DFT results

GGA-PBEsol run on cubic BAs, Si incorporated on the As sublattice, charge -1 finished: distance from Si to B (the 4 nearest B) = 2.03 Å, stretching force constant between Si and B (the 4 nearest B) = 9.0 eV/Å²